DFT results

(0001) rhombohedral MgCu2Zn4 surface in R-3m, 18.5 Å thick film | PBEsol+D3(BJ) (remark: doubtful: it includes the strain energy of another functional's geometry) | E_surf: 1.99 J m⁻²
Ca2MgSe3 in Immm, As substituting for Se (site 2 of 2), 1 in 15 | HSE06 | computed maximum bandgap in the neighbourhood of the Fermi energy: 1.816 eV | computed energy of the lowest unoccupied state relative to the highest occupied state: 0.794 eV | total spin magnetic moment of the cell: 1 μB | largest local spin magnetic moment μ_spin: 0.308 μB